## the gas-phase abstraction TaH3Cp2 + NH2 → TaH2Cp2 + NH3
ωB97M-V//ωB97X-D3(BJ) results
remark: this method missed its lab check on activation energies; strong spin-orbit coupling is left out
enthalpy of the doublet transition state relative to the separated reactants at 298 K: -10.3 kJ/mol

## *CH3CH(CH3)OH → *CH3CH(CH3)O + *H over Pt(111)
r²SCAN+rVV10//rev-vdW-DF2 results
remark: the same calculation in rev-vdW-DF2 missed its lab check
activation energy from the adsorbed reactant: 0.83 eV
transition-state level on the energy profile, with the gas-phase reactant as zero: -0.12 eV

## initially bare monoclinic HfO2(-111), after adding 10.7 HF per nm², one impact of a neutral 50 eV Ar atom, incident along the normal, on a line that passes 1.26 Å from H 0.3 Å below the top and 1.79 Å from F 0.2 Å below the top, slab at 0 K, at the moment of the greatest force on the projectile
r²SCAN molecular dynamics results
remark: the total energy wasn't well conserved; one trajectory, not a mean
projectile's kinetic energy: 25.90 eV

## monoclinic Ga2O3, N atom occupying an O lattice site neighboring a S atom occupying an O lattice site (N_O–S_O), in its lowest form at each charge
HSE06 results
remark: not checked against measurements
relaxation volume at charge +3, Fermi level at the top of the valence band: 14.6 Å^3
relaxation volume of the defect with charge +3, electron chemical potential at the CBM: 36.9 Å^3
strain derivative of the defect formation energy, dE_f/dε, for biaxial tension in the (001) plane, q = +3, EF at the VBM: -92 meV/%
∂E_form/∂ε for [100] uniaxial loading with free lateral relaxation, tensile strain positive, charge +3, Fermi energy at the VBM: 19 meV/%

## InSb (space group F-43m), in shear on (111) along [11-2], other stresses relaxed
r²SCAN results
In-Sb bond length (most elongated bond of this type) under a shear strain of 38.5%: 2.914 Å

## one F atom replacing one O atom in amorphous In-Ga-Zn oxide (In:Ga:Zn atomic ratio 1:3:2), at an O site originally bonded to Ga at 1.86 Å, Ga at 1.89 Å, In at 2.19 Å
HSE06 results
remark: a learned potential made the glass; not checked against measurements; one site in one model; one of its charges may have a lower form; includes a lasting rearrangement of the glass
E_CBM - E(+/−): -0.27 eV

## wurtzite BeO, Se atom occupying an O lattice site (Se_O)
r²SCAN with HSE06 band edges results
remark: such peaks were too low in GaN
emission peak energy for radiative electron capture in charge state +1: 5.71 eV

## unsupported GaN(100) film (NaCl structure, Fm-3m, 8 cation layers), 2×2 cell, with 2 H2O taken up on each face per 36 Å² cell
r²SCAN+rVV10 results
remark: not checked against measurements; it may have no barrier to the lower form; only metastable
mean d(M–N_4c) at the surface: 1.99 Å
average Bader charge of 4-fold coordinated surface N: -1.59 e
mean bond distance from surface NH2 to its 2 neighbouring cations: 1.97 Å
mean QTAIM charge of surface NH2 with 2 nearest-neighbour cations: -0.57 e
mean d(M–O_4c) at the surface: 2.04 Å
average Bader charge of 4-fold coordinated surface O: -1.33 e

## dissociation of adsorbed HCHO into adsorbed HCO and H on (CH3)3CN-precovered Mo(110) (2.9 (CH3)3CN per nm²), 1.75 nm² cell
optB88-vdW//rev-vdW-DF2 results
remark: not checked against measurements
reaction energy relative to isolated adsorbed species, without coadsorbate interactions: -0.38 eV

## F-terminated m-HfO2(-111) (18.3 F nm⁻²), reaction Hf* + 4 F* + 3 CF3COOH(g) → Hf vacancy + HfF(CF3COO)3(g) + 3 HF(g) at a top Hf atom (originally bonded to 6 F; already out on the surface, 6.3 Å from its lattice site), in a rebuilt form of the surface, 1.31 nm² cell
HSE06-D3(BJ)//r²SCAN+rVV10 results
remark: r2SCAN+rVV10 missed its lab check on which materials etch; the surface has many rebuilt forms, and lower ones may exist; the surface is metastable, as it has a lower form
energy of the overall reaction per atom removed: 3.00 eV

## β-Si3N4(0001) (NH2: 6.0 nm⁻², NH: 6.0 nm⁻²), band of the rock of NH2 bonded to two Si (one mode per cell) at the reacting site before the step N-MoF5* + NH3 → N-MoF4(NH2)* + HF (earlier: MoF6 binds at N-H and loses F as HF; one surface proton had also moved), 1.5 nm² cell
rev-vdW-DF2 results
remark: not checked against measurements
surface-normal component of the infrared intensity per cell: 3.7 km/mol

## hydroxyl-bearing (111) face of In2O3 (bixbyite structure) with 3.4 OH per nm² in bridging sites, band of the skeletal bend at Mo bonded to Cl and three O (mixed with the skeletal bend at In bonded to six O; In-O stretch of O bonded to In and Mo; 2 modes per cell) at the reacting site after the step O-H* + MoO2Cl2 → O-MoO2Cl* + HCl, 1.8 nm² cell
rev-vdW-DF2 results
remark: not checked against measurements; the product may have lower forms
surface-normal component of the infrared intensity per cell: 0.6 km/mol

## Cu-doped Σ19(331)[1-10] symmetric tilt GB of fcc Al, substituting for Al 3.9 Å from the boundary plane, one solute atom per 0.87 nm²
r²SCAN results
remark: this method missed its lab check
energy of the segregated solute minus that of the solute on a substitutional site in bulk Al: 0.03 eV

## pristine TiN(100), ordered monolayer of the sulfonic acid C10H5F17O3S (R-SO3H → RSO3* + ½ H2, R = 1H,1H,2H,2H-perfluorodecyl)
r²SCAN+rVV10 on rev-vdW-DF2 geometries results
remark: not checked against measurements; a small difference, which magnifies errors
reaction energy per additional molecule as coverage goes from 2.80 to 3.20 nm⁻² (negative if favourable): -3.7 eV
reaction energy per additional molecule as coverage goes from 3.20 to 3.74 nm⁻² (negative if favourable): -4.1 eV

## Si-terminated IrSi(011) (axes b < a < c) with 2.5 Cl per nm² preadsorbed plus adsorbed atomic H, 1.57 nm² cell
r²SCAN+rVV10//rev-vdW-DF2 results
remark: the same calculation in rev-vdW-DF2 missed its lab check on clean surfaces
formation energy referenced to gas-phase H2: -0.65 eV
shift in adsorption energy vs. the clean surface (positive if weaker): -0.12 eV

## regular silicon–oxygen bond near the interface of SiO2 on the polar faces of GaN, 1.3 Å into the amorphous SiO2 from interface 1, the Ga face, (0001), of GaN against SiO2, total charge 0, reaction: among the atoms of Si-O + HCl, a step that breaks O-H and forms O-H
r²SCAN results
remark: one path at one site in one model; not checked against measurements
energy change of the reaction (products minus reactants): -0.20 eV

## reaction cyclo[C(CH3)CH2CH2CHCH]* → MeCpH* + H* on Si-terminated ZrSi2(021) (axes c < a < b), MeCpH: 1-methylcyclopentadiene
harmonic transition-state theory on RPBE//rev-vdW-DF2 results
log10 kf(200 °C) in s⁻¹: 0.2
log10 kf(300 °C) in s⁻¹: 2.4
log10 kf(400 °C) in s⁻¹: 4.0
log10 of the reverse rate coefficient in s⁻¹ per surface site at 300 °C, for unit coverages of the reacting species: 4.3

## the gas-phase ligand exchange IrHF5 + AlH3 → IrH2F4 + AlH2F
ωB97X-D3(BJ) results
transition-state entropy at 298 K and 1 bar (relative to the separated reactants, quartet path, step 1 of 2): -137.1 J/(mol K)
zero-point contribution to the transition-state enthalpy (relative to the separated reactants, quartet path, step 1 of 2): -2.1 kJ/mol

## gas-phase dissociative ionization e⁻ + Mg(EtCp)(OH) → Mg(OH)⁺ + EtCp + 2 e⁻
r²SCAN-D4//ωB97X-D3(BJ) results
remark: not checked against measurements
0 K thermochemical limit for the reaction: 10.74 eV

## Ir (space group Fm-3m), C-F pair (interstitial C and F off-centre on a vacant Ir site), 108-site supercell, 1.33 Å apart, sharing 3 host neighbours, C beside 3 Ir, F beside 12 Ir
RPBE on rescaled r²SCAN geometries results
remark: not checked against measurements; may include binding to the vacancy beside F; the interaction reaches far, so further shells and periodic images may matter
binding energy (positive for attraction): 1.032 eV

## Cl on N's site beside Cl on N's site in free-standing monolayer h-BN
r²SCAN+rVV10 results
remark: the same atoms are lower as another defect; such values missed their lab check
E(0/−) - E_VBM: 4.06 eV
defect level ε(0/-1) with respect to the vacuum level: -1.98 eV

## unimolecular gas-phase decomposition of Te(CF3)2 to Te(CF3) + CF3
CCSD(T)//ωB97X-D3(BJ) results
remark: not checked against measurements
D_0: 2.15 eV

## amorphous indium-zinc oxide (1:2 In:Zn), O atom (of a hydroxyl; neighbours In at 2.15 Å (which has 6 O), In at 2.16 Å (5 O); H at 1.005 Å; 1.01 Å from the defect) at interstitial H (charge +1; as a hydroxyl; nearest metals Zn at 2.2 Å, In at 2.5 Å, In at 2.7 Å, Zn at 2.8 Å and Zn at 2.9 Å)
r²SCAN results
remark: such values missed their lab check; a learned potential made the glass
C_Q(¹⁷O): 5.15 MHz
electric-field-gradient (EFG) asymmetry η: 0.68

## amorphous Ga-Zn oxide (Ga:Zn = 5:1), O atom (neighbours Ga at 1.85 Å (which has 4 O), Ga at 1.85 Å (4 O), Ga at 1.89 Å (5 O)), defect-free, quenched sample 8, 1 eV broadening, energy scale calibrated to ZnO's measured peak
r²SCAN with half a core hole results
remark: not checked against measurements; a learned potential made the glass
O K-edge absorption cross section at the 1st of 3 peaks: 1.15 Mb
O K-edge XAS intensity at the top of peak 2 of 3 (as a cross section): 1.32 Mb
peak absorption cross section σ_peak at the oxygen K edge (3rd peak out of 3): 0.64 Mb